Simulation summary

When Hg1 S2 Zn1 in P3m1 is calculated with DFT (LDA) (remark: without LO-TO splitting), the highest zone-center phonon is 338 cm⁻¹.
We ran WC on O1 S1 Sn1 in P4/nmm (remark: without LO-TO splitting) and found that its highest zone-center phonon is 586 cm⁻¹.
We ran SevenNet-0 (machine-learned potential) on O3 Si1 Sn1 in R32 (remark: without LO-TO splitting) and found that its highest zone-center phonon is 750 cm⁻¹.
When matlockite-type BiOI ((001) in-plane biaxial strain of +1.6%) is calculated with PBE+D3(BJ) (remark: without LO-TO splitting), the highest zone-center phonon is 414 cm⁻¹.
When rock-salt SnTe ((0001) in-plane biaxial strain of +1.5%) is calculated with PET-OMat-S (machine-learned potential) (remark: without LO-TO splitting), the highest zone-center phonon is 48 cm⁻¹. Measurements on unstrained SnTe (rock salt, Fm-3m) find a zone-centre TO phonon of 3.2 meV (4 K).
We ran DFT-PBE on In4 N3 P1 in P-43m (remark: without LO-TO splitting) and found that its highest zone-center phonon is 467 cm⁻¹.
When a sheet of As2SeTe2 (on the lattice of Sb2SeTe2) is calculated with DFT-PBEsol (remark: without LO-TO splitting), the highest zone-center phonon is 196 cm⁻¹.
We ran DFT-PBEsol on Cl2 Na1 Tl1 in P4/mmm (remark: without LO-TO splitting) and found that its highest zone-center phonon is 186 cm⁻¹.